Simulation summary

KFeCr2O8 (space group C2/m) | r²SCAN + spin-orbit coupling | magnetic anisotropy ΔE: 0.060 meV per magnetic atom
monoclinic Fe4CoNi (space group C2/m, #12) | r²SCAN + spin-orbit coupling | magnetic anisotropy ΔE: 0.025 meV per magnetic atom | μ₀H_K: 0.36 T
orthorhombic TiV2Ir5 (space group Pbam, #55) | r²SCAN + spin-orbit coupling | magnetic anisotropy ΔE: 0.14 meV per magnetic atom
trigonal RuRh4Pt7 (space group P-3m1, #164) | r²SCAN + spin-orbit coupling | magnetic anisotropy ΔE: 0.22 meV per magnetic atom